Simulation summary

the reaction MoI4* → MoI3* + I* on Mo(110) precovered with 10.7 O per nm², 1.12 nm² cell by harmonic transition-state theory on RPBE//rev-vdW-DF2 (remark: the layer has a lower arrangement that the search missed; the saddle has no imaginary mode on a rigid slab; the layer rearranges into a higher form than its reference, and a lower one may exist; may be too fast, as any rise to the separated fragments isn't counted) → log10 of the reaction probability per collision from the gas (300 °C, if the layer doesn't block it) -9.8
interstitial In in amorphous Zr2Al2O7, q = +2, midgap Fermi level, mean over the most stable site in each supercell by r²SCAN (remark: not checked against measurements; a learned potential made the glass) → solution energy (against bulk In) 1.30 eV, solution energy (against a free In atom) -1.10 eV
the transition state in the aqueous cleavage of the W-N bond of WO2(OH)-NHWO2OH (a cluster model of the oxidised surface of a nitride of W) by acid hydrolysis with H3O⁺, 3 further explicit waters, etchant at 1 mol/L, hydrolysis; at this point: W-N breaks by B3LYP-D4/C-PCM → W-N distance (bond to the leaving group) 2.974 Å, magnitude of the imaginary frequency 52 cm-1
(-111) surface of β-ZrF4, ligand transfer F* + TiCl4 → Cl* + TiFCl3, which hands Cl to a top Zr atom (originally bonded to 6 F), in-plane supercell area: 1.80 nm2 by ωB97M-V//r2SCAN+rVV10 (remark: not checked against measurements) → adsorption energy before reaction (negative if bound) -0.54 eV, reaction energy (from the separated reactants to the separated products) 0.06 eV, reaction energy (from the separated reactants to the adsorbed products, before desorption) -0.67 eV, desorption energy of the gaseous product 0.73 eV